Computed values

With transition-state theory on optB88-vdW//r2SCAN+rVV10 (no better than guessing on published processes), we obtain for the initial uptake of MoCl5 after the inhibitor hexafluoroacetylacetone (enol) (100 Pa; a full layer wherever it stays) on clean Mo(110) compared with amorphous SiO₂ with an OH density of 4.1 nm⁻² (precursor at 10 Pa) (remark: r2SCAN+rVV10 missed its lab check on sticking probabilities; first steps on ideal surfaces, not a film's selectivity; one patch of a glass that a learned potential made; the limits are for a further step that takes 1 s or no time; the slab has a lower form; this approach missed its lab check on selectivity; uptake on Mo(110) is rough; uptake on SiO2 may be too low) a lower bound on log10(r_uptake on Mo(110) / r_uptake on SiO₂) at 250 °C of -12.2, a lower bound on log10(r_uptake on Mo(110) / r_uptake on SiO₂) at 400 °C of -13.1, a lower bound on log10(r_uptake on Mo(110) / r_uptake on SiO₂) at 550 °C of -13.4, an upper limit of log10 of the uptake rate on Mo(110) over that on SiO₂ at 250 °C of -10.5, an upper limit of log10 of the uptake rate on Mo(110) over that on SiO₂ at 400 °C of -8.8 and an upper limit of log10 of the uptake rate on Mo(110) over that on SiO₂ at 550 °C of -7.4.